First-principles data

Calculations on Mg$_{3}$Sc$_{4}$Rh [P4/mmm, #123] with HSE06 yield a cell volume per atom of 21.7 Å³/atom.
With PBEsol, we obtain for YCu$_{2}$Al$_{3}$ [P6/mmm, #191] (+1.5% shear strain between [0001] and [11-20]) (remark: without LO-TO splitting) a maximum zone-center phonon frequency (no LO-TO splitting) of 472 cm-1.
Calculations on Mg$_{2}$SSe [I$\bar{4}$2d, #122] (-3% biaxial strain in the (001) plane) with TPSS yield a total energy per atom referenced to zero strain of 7.003 meV/atom and a mean in-plane stress σ$_{∥}$ (positive = tensile) of -1.570 GPa.
Calculations on Sr$_{2}$Ag$_{8}$ZnHg [P$\bar{6}$m2, #187] with LDA yield a DOS near E$_{F}$ (about ±0.4 eV) of 0.373 states/eV per atom and a mixing energy relative to SrAg$_{4}$Zn and SrAg$_{4}$Hg in the P$\bar{6}$m2 structure of 1.488 meV/atom.
Calculations on BaPdO$_{3}$ [P6$_{3}$/mmc, #194] with r2SCAN yield a conduction-band effective mass of 1.06 m_e.
With HSE06, we obtain for Ca$_{3}$AlN$_{3}$ [P4/mmm, #123] (-1% uniaxial strain along [001]) a DOS near E$_{F}$ (about ±0.2 eV) of 0.131 states/eV per atom, a total energy per atom referenced to zero strain of 0.630 meV/atom and a σ (uniaxial, tension positive) of -1.259 GPa.
With HSE06, we obtain for Ga$_{3}$Al$_{2}$AsSb$_{4}$ [Imm2, #44] (+1.5% uniaxial strain along [010], other dimensions held) a calculated E$_{g}$ of 0.87 eV.
With HSE06, we obtain for Ca4PCl5 [C2/m] a lowest ω$_{opt}$(Γ) (< 0 if imaginary) of 60.92 cm-1.